Computed values

With r2SCAN, we obtain for Sr on Hf's site next to interstitial H in monoclinic HfO2 (P21/c) (charge -1) a q_Bader(O) for one atom 1.2 Å from the defect center of -1.34 e, a partial charge q from Bader analysis of one O atom 2.3 Å away from the defect center, the lower in signed value of 2 types there of -1.35 e, a Bader charge of one O atom 2.3 Å from the defect center (higher value of the 2 types at that distance) of -1.28 e, a q_Bader(O) for one atom 2.4 Å from the defect center of -1.35 e, a q_Bader(Hf) for one atom 2.8 Å from the defect center of 2.64 e and a q_Bader(O) for one atom 2.8 Å from the defect center of -1.29 e. Calculations on the band of the wag of CH2 bonded to two C (mixed with the C-C stretch of CH bonded to two C and Ru; bend of CH bonded to two C and Ru; one mode per cell) at the reacting site before the step O-Ru(EtCp)* + N2H4 → O-Ru(NHNH2)* + EtCpH (earlier: Ru(EtCp)(dmpd) binds at O-H and loses dmpd as Hdmpd; dmpd = 2,4-dimethylpentadienyl) on hydroxylated α-cristobalite SiO₂(101) (single silanols, 4.9 OH/nm²) (cell area 1.6 nm²) with r2SCAN+rVV10 (remark: such values missed their lab check in r2SCAN+rVV10) yield a harmonic frequency of 1326 1/cm. With HSE06 ΔSCF on r2SCAN+rVV10 geometries, we obtain for a C atom (bonded to H and 2 C) of intact adsorbed acetylacetone (enol) on fluorinated anatase TiO2(101), with 5.2 terminal F and 5.2 bridging F per nm² (coverage 0.86 per nm²) (remark: not checked against measurements; a bond of the surface opens) a C 1s core-level shift with respect to the C bound to H and 2 C atoms in gaseous Hacac of 1.31 eV. Calculations on a nearest-neighbor B_Ga–Be_Ga pair in wurtzite GaN (charge 0, spin 1/2, about Cs symmetry, nucleus: Ga with 4 N at 1.92 to 2.01 Å, 2.01 Å from the atom with the most spin, mean of 2 alike) with DD-PBE0 on HSE06 geometries yield a ⁶⁹Ga quadrupole coupling constant of 19.8 MHz and a net spin within the atom's Voronoi cell of -0.006 electrons.